Simulation summary

BaSe₃ (barium triselenide) (P4̄2₁m) (under uniaxial strain of +1.2% in the [100] direction) was studied in PET-MAD-S 1.6 (machine-learned potential), where its energy relative to the unstrained structure equals 0.469 meV/atom and its uniaxial stress (tension positive) equals 0.413 GPa.
MgHg₄S₄Se (R3m) ((0001) biaxial strain, ε = -1.6%) was studied in r2SCAN, where its energy relative to the unstrained structure equals 3.773 meV/atom and its mean in-plane normal stress in the tension-positive convention equals -1.452 GPa.